Q: What does r2SCAN+rVV10 give for PuAgBaTe3 (Cmcm, orthorhombic)?
A: The closest Ag–Te contact distance is 2.79 Å, the closest Pu–Te contact distance is 3.13 Å and the closest Ba–Te contact distance is 3.46 Å.

Task: estimate the DFT-r2SCAN result for GaMn2MoN (P4/mmm, tetragonal).
Answer: closest Mn–N contact distance 1.97 Å, closest Mo–N contact distance 2.05 Å and closest Mo–Ga contact distance 2.78 Å

Q: What does DFT-r2SCAN give for CoMnNpP2 (I-4m2, tetragonal)?
A: The closest Co–P contact distance is 2.20 Å, the closest Mn–P contact distance is 2.20 Å and the closest Np–P contact distance is 3.04 Å.

Task: estimate the r2SCAN+rVV10 result for Rb2Li2TiS4 (P42/mcm).
Answer: closest Ti–S contact distance 2.26 Å, closest Li–S contact distance 2.44 Å and closest Rb–S contact distance 3.50 Å

Q: What does DFT-r2SCAN give for MnFe3Si8 (P4/mmm)?
A: The nearest-neighbour Si–Si distance is 2.34 Å, the closest Fe–Si contact distance is 2.35 Å and the closest Mn–Si contact distance is 2.36 Å.

Q: What does DFT-r2SCAN give for NbCeTlO5 (C2/c, monoclinic)?
A: The closest Nb–O contact distance is 1.84 Å, the closest Ce–O contact distance is 2.13 Å and the closest Tl–O contact distance is 2.63 Å.

Task: estimate the DFT-r2SCAN result for Pd2CoFe (P4/mmm, tetragonal).
Answer: closest Co–Pd contact distance 2.66 Å and closest Fe–Pd contact distance 2.66 Å

Q: What does DFT-r2SCAN give for Pt13Fe3 (Amm2, orthorhombic)?
A: The closest Fe–Pt contact distance is 2.67 Å and the nearest-neighbour Pt–Pt distance is 2.68 Å.

Q: What does r2SCAN+rVV10 give for CsScTeSe (R3m)?
A: The closest Sc–Se contact distance is 2.77 Å, the closest Sc–Te contact distance is 2.93 Å and the closest Cs–Se contact distance is 3.54 Å.

Task: estimate the r2SCAN+rVV10 result for Sr6Si2NCl (Fm-3m, cubic).
Answer: closest Sr–N contact distance 2.48 Å, closest Sr–Cl contact distance 2.82 Å and closest Sr–Si contact distance 3.75 Å

Task: estimate the r2SCAN+rVV10 result for CHKN2 (P2_12_12_1, orthorhombic).
Answer: closest N–H contact distance 1.03 Å, closest C–N contact distance 1.19 Å and closest K–N contact distance 2.80 Å

Task: estimate the DFT-r2SCAN result for W2NbTa6 (C2/m, monoclinic).
Answer: closest Ta–W contact distance 2.77 Å and closest Nb–W contact distance 2.83 Å

Q: What does DFT-r2SCAN give for Zn2Ru3La5 (I2_13, cubic)?
A: The closest Ru–Zn contact distance is 2.66 Å and the closest La–Ru contact distance is 2.82 Å.

Task: estimate the DFT-r2SCAN result for LaRhCu (P-6m2).
Answer: closest Rh–Cu contact distance 2.47 Å and closest La–Rh contact distance 3.17 Å

Q: What does DFT-r2SCAN give for GaTa2B (P6_3/mmc, hexagonal)?
A: The closest Ta–B contact distance is 2.22 Å and the closest Ta–Ga contact distance is 2.81 Å.

Q: What does DFT-r2SCAN give for Cu2SeF (C2/m, monoclinic)?
A: The closest Cu–F contact distance is 2.12 Å and the closest Cu–Se contact distance is 2.33 Å.

Task: estimate the r2SCAN+U+rVV10 result for Cr2O5 (Pmmn, orthorhombic).
Answer: closest Cr–O contact distance 1.55 Å

Task: estimate the r2SCAN+rVV10 result for C10H18N2O7 (Pc, monoclinic).
Answer: closest H–O contact distance 0.98 Å, closest H–N contact distance 1.04 Å, closest C–H contact distance 1.09 Å and closest C–O contact distance 1.22 Å

Q: What does DFT-r2SCAN give for Rh6NbMg5 (Cmmm, orthorhombic)?
A: The closest Nb–Rh contact distance is 2.62 Å and the closest Mg–Rh contact distance is 2.65 Å.

Task: estimate the r2SCAN+rVV10 result for TlSrSbI6 (P312).
Answer: closest Sb–I contact distance 3.03 Å, closest Sr–I contact distance 3.26 Å and closest Tl–I contact distance 3.43 Å

Q: What does DFT-r2SCAN give for HfMn2Al10 (Cmcm)?
A: The closest Mn–Al contact distance is 2.51 Å, the nearest-neighbour Al–Al distance is 2.58 Å and the closest Hf–Al contact distance is 3.02 Å.

Q: What does r2SCAN+rVV10 give for C34H30O8 (P-1)?
A: The closest C–H contact distance is 1.08 Å, the nearest-neighbour C–C distance is 1.21 Å and the closest C–O contact distance is 1.21 Å.

Q: What does r2SCAN+rVV10 give for SrLi2Br4 (C2/m, monoclinic)?
A: The closest Li–Br contact distance is 2.47 Å and the closest Sr–Br contact distance is 3.02 Å.

Task: estimate the DFT-r2SCAN result for Ru2Yb5O12 (C2/m, monoclinic).
Answer: closest Ru–O contact distance 1.92 Å and closest Yb–O contact distance 2.20 Å

Task: estimate the DFT-r2SCAN result for CuMnCrSe4 (Imma).
Answer: closest Cu–Se contact distance 2.38 Å, closest Mn–Se contact distance 2.51 Å and closest Cr–Se contact distance 2.52 Å

Task: estimate the DFT-r2SCAN result for BaGaTaO5 (C2/c).
Answer: closest Ga–O contact distance 1.85 Å, closest Ta–O contact distance 1.96 Å and closest Ba–O contact distance 2.62 Å

Q: What does DFT-r2SCAN give for In2Hf6N (Fm-3m, cubic)?
A: The closest Hf–N contact distance is 2.27 Å and the closest Hf–In contact distance is 3.14 Å.

Task: estimate the r2SCAN+U+rVV10 result for VK3Cl6 (P2_1/c, monoclinic).
Answer: closest V–Cl contact distance 2.39 Å and closest K–Cl contact distance 2.99 Å

Q: What does r2SCAN+rVV10 give for CsRbO2Cl (Cm, monoclinic)?
A: The nearest-neighbour O–O distance is 1.33 Å, the closest Rb–O contact distance is 2.90 Å, the closest Cs–O contact distance is 3.03 Å and the closest Rb–Cl contact distance is 3.28 Å.

Task: estimate the DFT-r2SCAN result for ErAgW2O8 (C2/m).
Answer: closest W–O contact distance 1.77 Å, closest Er–O contact distance 2.27 Å and closest Ag–O contact distance 2.32 Å

Q: What does DFT-r2SCAN give for Sn3GaPt2Sr2 (Cm, monoclinic)?
A: The closest Pt–Ga contact distance is 2.63 Å, the closest Pt–Sn contact distance is 2.73 Å and the closest Sr–Pt contact distance is 3.16 Å.

Task: estimate the DFT-r2SCAN result for LaCa3Ge2 (Pmc2_1, orthorhombic).
Answer: closest Ca–Ge contact distance 2.96 Å and closest La–Ge contact distance 3.15 Å